{"formula": "interstitial H near the interface of HfO2/SiO2 on Si0.75Ge0.25(001) strained to Si", "case": "0.3 Å into the amorphous SiO2 from interface 4, the lower (001) face of Si0.75Ge0.25 against SiO2, bonded to 1 O at charge +1, bonded to 1 Si at charge -1", "xc": "DFT-HSE06", "remark": "one site in one model; one charge is only metastable; its rebonding leaves an atom further out short of a bond; not converged with the cell's size; its depth differs with its charge; this method missed its lab check; includes rebonding", "vertical transition level relative to the valence band maximum of Si0.75Ge0.25, q = 0 → -1 [eV]": 0.96, "reorganisation energy released in charge state -1 after vertical charge transition from 0 [eV]": 1.63, "ΔQ = (Σ mi ΔR_i²)^½ between charge states 0 and -1 [amu^½ Å]": 22.3}
{"formula": "O interstitial near the interface of SiO2 and Si0.75Ge0.25(110) strained to Si", "case": "1.8 Å into the Si0.75Ge0.25 from interface 1, bonded to 2 Si at charge 0, bonded to 2 Si at charge -2", "xc": "DFT-HSE06", "remark": "one site in one model; one charge is only metastable; this method missed its lab check; includes rebonding", "vertical transition level relative to the valence band maximum of Si0.75Ge0.25, q = -2 → -1 [eV]": 0.72, "reorganisation energy released in charge state -1 after vertical charge transition from -2 [eV]": 0.53, "ΔQ = (Σ mi ΔR_i²)^½ between charge states -1 and -2 [amu^½ Å]": 4.7}
{"formula": "Pt on Si's site near the interface of pseudomorphic Si0.75Ge0.25 on Si(001)", "case": "1.9 Å into the Si from interface 1, at a site bonded to 4 Si", "xc": "DFT-HSE06", "remark": "one site in one model", "vertical transition level relative to the valence band maximum of Si0.75Ge0.25, q = +1 → 0 [eV]": 0.19, "reorganisation energy released in charge state 0 after vertical charge transition from +1 [eV]": 0.16, "vertical transition level relative to the valence band maximum of Si0.75Ge0.25, q = 0 → +1 [eV]": -0.11, "reorganisation energy released in charge state +1 after vertical charge transition from 0 [eV]": 0.14, "ΔQ = (Σ mi ΔR_i²)^½ between charge states +1 and 0 [amu^½ Å]": 2.4}